{"compound": "full-Heusler Fe₂SnTi", "system": "Nb replacing Ti (Nb_Ti), doped with 25% niobium", "method": "GGA-PBEsol", "remark": "doubtful", "total spin magnetic moment of the cell [Bohr magnetons]": 0.972}
{"compound": "MgS₈Y₄Zn", "space_group": "F4̄3m", "method": "GGA-PBEsol", "electron effective mass [m_e]": 0.30}